* Y<sub>4</sub>CSeS<sub>2</sub> (No. 10): HSE06 DOS near E<sub>F</sub> (about ±0.4 eV) 0.235 states/eV per atom
* Rh2Cu5 (C2/c), (110) surface, 8.3 Å film: HSEsol work function φ 4.8 eV
* (100) AuSrP surface (No. 109), film 4.3 angstroms in thickness: PBEsol ionisation energy 2.1 eV
* Al<sub>2</sub>CuZr (No. 12): r2SCAN+SOC DOS near E<sub>F</sub> (about ±0.4 eV) 0.294 states/eV per atom